{"compound": "tetragonal Ca1 Co1 O2", "space_group": "P4/mmm", "system": "uniaxial strain ε = -1.6% along [100]", "method": "SevenNet-l3i5 (machine-learned potential)", "E(ε) − E(0) [meV atom⁻¹]": 0.628, "longitudinal stress in uniaxial tension (+) or compression (−) [GPa]": -1.099}
{"compound": "tetragonal Al6 As8 B1 Ga1", "space_group": "P-42m", "method": "mBJ", "CBM effective mass [m_0]": 0.21}
{"compound": "Cs2AuMnCl6", "space_group": "P-3m1", "method": "RPBE", "N(E) within ~0.2 eV of EF [states/eV per atom]": 0.508, "spin polarisation in the vicinity of the Fermi level [%]": 90.00, "largest local spin magnetic moment μ_spin [Bohr magnetons]": 4.166}
{"compound": "SbNbSe4", "system": "sheet, +0.75% biaxial strain in its plane", "method": "GGA-PBE", "N(E) within ~0.2 eV of EF [states/eV per atom]": 0.215, "E(ε) − E(0) [meV atom⁻¹]": 1.000, "average in-plane stress (tensile positive) [N/m]": 0.493}
{"compound": "monoclinic Ge1 Ni1 Pt1 Si1", "space_group": "P2_1", "method": "GGA-PBEsol", "remark": "doubtful: it includes the strain energy of another functional's geometry", "formation energy per atom [eV atom⁻¹]": -0.4}
{"compound": "hexagonal Cu1 O1", "space_group": "P6_3mc", "system": "pressurized to 2.5 GPa", "method": "LDA", "remark": "doubtful: it includes the strain energy of another functional's geometry", "relative enthalpy ΔH vs. the P63/mmc polymorph [meV atom⁻¹]": -153.2}
{"compound": "monoclinic O7 Sc1 Si2 Y1", "space_group": "C2", "system": "(010) biaxial strain, ε = +3%", "method": "PET-OMAD-S+D3(BJ) (machine-learned potential)", "E(ε) − E(0) [meV atom⁻¹]": 17.38, "mean in-plane stress (negative in compression) [GPa]": 7.739}
{"compound": "orthorhombic Nb1 O4 V1", "space_group": "Pbcn", "method": "SCAN", "largest local spin magnetic moment μ_spin [Bohr magnetons]": 1.716}
{"compound": "cubic Mn1 O6 Sr2 Ti1", "space_group": "Fm-3m", "system": "under +5.4% shear between [001] and [110]", "method": "mBJ", "largest local spin magnetic moment μ_spin [Bohr magnetons]": 2.588}
{"compound": "monoclinic Al3 Ga2 Sb5", "space_group": "C2", "method": "r²SCAN", "calculated band gap Eg [eV]": 1.2}
{"compound": "monoclinic K1 La2 Rb1 S4", "space_group": "C2/m", "method": "PET-OMat-S (machine-learned potential)", "formation energy per atom [eV atom⁻¹]": -1.9}
{"compound": "tetragonal Ag4 O4 V1", "space_group": "I-4", "system": "(100) biaxial strain, ε = +1%", "method": "PET-OMat-S (machine-learned potential)", "volume [Å³/atom]": 15}